Calculated properties

crystal & theory & shortest distance to an Ta atom at the most stable adsorption site [Å] & height above the topmost atom of the clean surface at the most stable adsorption site [Å] & q$_{Bader}$ at the most stable adsorption site [e] & adatom local spin magnetic moment, magnitude, by Hirshfeld analysis at the energetically most favorable site [Bohr magnetons] \\
\hline
single Os atom adsorbed on Ta(110) & r2SCAN+rVV10 & 2.43 & 1.68 & -1.20 & 0.00 \\
single chlorine adatom on a bare TaC(100) surface & r2SCAN+rVV10 & 2.40 & 2.45 & -0.66 & 0.00 \\